Computed values

formula & space group & case & theory & remark & result & experimental value \\
\hline
Mo8Ni & I4/mmm & - & r2SCAN & - & density of electronic states g(E) within roughly 0.2 eV on either side of the Fermi level 0.980 states/eV per atom; Voigt–Reuss–Hill shear modulus 86.49 GPa; VRH Young's modulus 233.6 GPa; elastic modulus C11 380.8 GPa; elastic modulus C12 195.1 GPa; elastic modulus C13 194.8 GPa & - \\
PtSbSe & P3m1 & - & MS-PBEl & - & density of electronic states g(E) within roughly 0.2 eV on either side of the Fermi level 0.440 states/eV per atom; average Fermi velocity 7.151 10⁵ m/s; ΔE (vs. P213 phase) 70.14 meV per atom & - \\
YRh2P2 & P4/nmm & -1% uniaxial strain along [001] & EV93 & - & density of electronic states g(E) within roughly 0.2 eV on either side of the Fermi level 0.522 states/eV per atom & - \\
Sc5SiSeS3 & Cm & -1.2% biaxial strain in the (010) plane & PBEsol & - & density of electronic states g(E) within roughly 0.2 eV on either side of the Fermi level 0.411 states/eV per atom; total energy per atom referenced to zero strain 4.215 meV per atom; average in-plane normal stress (+ tensile, − compressive) -3.259 GPa & - \\
CdSc2CSn & P4/mmm & - & BLYP & - & density of electronic states g(E) within roughly 0.2 eV on either side of the Fermi level 0.301 states/eV per atom; Voigt–Reuss–Hill shear modulus 51.08 GPa; VRH Young's modulus 127.0 GPa; elastic modulus C11 169.6 GPa; elastic modulus C12 42.35 GPa; elastic modulus C13 47.02 GPa & - \\
Ba2Ag4CuGe3 & P-4m2 & - & r2SCAN & doubtful & density of electronic states g(E) within roughly 0.2 eV on either side of the Fermi level 0.404 states/eV per atom & - \\
NbTiPt6 & P4/mmm & on the lattice of NbCrPt6 & MVS & - & density of electronic states g(E) within roughly 0.2 eV on either side of the Fermi level 1.115 states/eV per atom & - \\
BaCo2Ge & P6_3/mmc & at 6 GPa & HSE06 & - & density of electronic states g(E) within roughly 0.2 eV on either side of the Fermi level 0.253 states/eV per atom; spin polarisation near the Fermi level -27.66 %; max. atomic spin moment m_s 1.889 μ_B & - \\
Hf2ZrTiN4 & C2/m & -3% biaxial strain in the (100) plane & SCAN & - & density of electronic states g(E) within roughly 0.2 eV on either side of the Fermi level 0.333 states/eV per atom & - \\
CoPt3 & Cmmm & - & LDA & - & density of electronic states g(E) within roughly 0.2 eV on either side of the Fermi level 1.287 states/eV per atom; average Fermi velocity 3.421 10⁵ m/s; spin polarisation near the Fermi level -45.31 %; Voigt–Reuss–Hill shear modulus 115.4 GPa; VRH Young's modulus 305.5 GPa; max. atomic spin moment m_s 1.943 μ_B & CoPt3 (Cu3Au type, Pm-3m): ordered moment 1.64 μB (for Co, atomically ordered) \\
Ca2TaPt4Si3 & P-4m2 & - & rev-vdW-DF2 & - & density of electronic states g(E) within roughly 0.2 eV on either side of the Fermi level 0.654 states/eV per atom & - \\
B82 Ni2In & - & - & r2SCAN & - & density of electronic states g(E) within roughly 0.2 eV on either side of the Fermi level 0.652 states/eV per atom & - \\
Co3CuInBi & P3m1 & - & N12 & - & density of electronic states g(E) within roughly 0.2 eV on either side of the Fermi level 0.777 states/eV per atom; spin polarisation near the Fermi level 15.29 %; max. atomic spin moment m_s 0.482 μ_B & - \\
Ti2ZnGa3 & Cmmm & -1% uniaxial strain along [100] & HSE06 & - & density of electronic states g(E) within roughly 0.2 eV on either side of the Fermi level 0.307 states/eV per atom & - \\
ZrTa2C3 & I4/mmm & -1.2% uniaxial strain along [100] & optB88-vdW & - & density of electronic states g(E) within roughly 0.2 eV on either side of the Fermi level 0.303 states/eV per atom & - \\
FePt6Cu & P4/mmm & - & r2SCAN & - & density of electronic states g(E) within roughly 0.2 eV on either side of the Fermi level 0.766 states/eV per atom; spin polarisation near the Fermi level -6.04 %; max. atomic spin moment m_s 3.558 μ_B; m_L (most magnetic element) 0.064 μ_B & - \\
Mg2PtGaO6 & R3 & - & SG4 & - & density of electronic states g(E) within roughly 0.2 eV on either side of the Fermi level 0.503 states/eV per atom & - \\
NiRhCu3 & Imm2 & - & r²SCAN+rVV10 & - & density of electronic states g(E) within roughly 0.2 eV on either side of the Fermi level 0.945 states/eV per atom & - \\
Al4Ni3Ag & P-4m2 & +0.8% uniaxial strain along [001] & r2SCAN & - & density of electronic states g(E) within roughly 0.2 eV on either side of the Fermi level 0.323 states/eV per atom; total energy per atom referenced to zero strain 0.405 meV per atom; uniaxial tensile stress (negative in compression) 1.282 GPa & - \\
NbCr3C4 & Pm-3m & -1% biaxial strain in the (001) plane & PBEsol+SOC & - & density of electronic states g(E) within roughly 0.2 eV on either side of the Fermi level 0.949 states/eV per atom; max. atomic spin moment m_s 0.917 μ_B; largest magnitude of the atomic orbital moment μ_L 0.012 μ_B & - \\
Ta3WS6 & R3 & - & LDA & - & density of electronic states g(E) within roughly 0.2 eV on either side of the Fermi level 0.562 states/eV per atom & - \\
Pt5Ag & P-62m & - & r2SCAN & - & density of electronic states g(E) within roughly 0.2 eV on either side of the Fermi level 1.545 states/eV per atom; Voigt–Reuss–Hill shear modulus 48.25 GPa; VRH Young's modulus 135.0 GPa; elastic modulus C11 300.5 GPa; elastic modulus C12 187.5 GPa; elastic modulus C13 175.5 GPa & - \\
NbCoNiCu & Pmmm & - & HSEsol & - & density of electronic states g(E) within roughly 0.2 eV on either side of the Fermi level 0.823 states/eV per atom; average Fermi velocity 3.039 10⁵ m/s; Voigt–Reuss–Hill shear modulus 45.41 GPa; VRH Young's modulus 127.8 GPa; ν (Hill average) 0.407; isotropic aggregate V_P 5.516 km/s & - \\
Mg5Hg3 & Cmmm & - & LAK & - & density of electronic states g(E) within roughly 0.2 eV on either side of the Fermi level 0.299 states/eV per atom & - \\
ScVMo4 & C2/m & - & r2SCAN & - & density of electronic states g(E) within roughly 0.2 eV on either side of the Fermi level 0.780 states/eV per atom & - \\
In3AsSb2 & Cm & -0.8% uniaxial strain along [010] & r2SCAN & - & density of electronic states g(E) within roughly 0.2 eV on either side of the Fermi level 0.379 states/eV per atom & - \\
Ti3SbO2 & P-3m1 & at 3 GPa & optB88-vdW & - & density of electronic states g(E) within roughly 0.2 eV on either side of the Fermi level 0.839 states/eV per atom & - \\
ordered FeSn0.5Si0.5 & P4/mmm & - & PBEsol+SOC & - & density of electronic states g(E) within roughly 0.2 eV on either side of the Fermi level 0.540 states/eV per atom & - \\
CrCoPt2 & P4/mmm & +4.5% biaxial strain in the (001) plane, other dimensions held & r2SCAN & - & density of electronic states g(E) within roughly 0.2 eV on either side of the Fermi level 1.183 states/eV per atom; spin polarisation near the Fermi level -27.27 %; max. atomic spin moment m_s 3.275 μ_B & - \\
VPt3 & P63/mmc & spins ferromagnetic & PBEsol & - & density of electronic states g(E) within roughly 0.2 eV on either side of the Fermi level 1.140 states/eV per atom; spin polarisation near the Fermi level 7.95 %; max. atomic spin moment m_s 0.484 μ_B & VPt3 (phase not stated): ordered moment 1 μB (for V, 1.7 K, atomically ordered) \\
ordered HgS0.4Se0.4Te0.2 & C2/m & - & HSE06 & - & density of electronic states g(E) within roughly 0.2 eV on either side of the Fermi level 0.206 states/eV per atom & - \\
PdTeI2 & P2_1/m & - & LDA & doubtful: this method may have relaxed the cell to another structure than the given one & density of electronic states g(E) within roughly 0.2 eV on either side of the Fermi level 0.146 states/eV per atom & - \\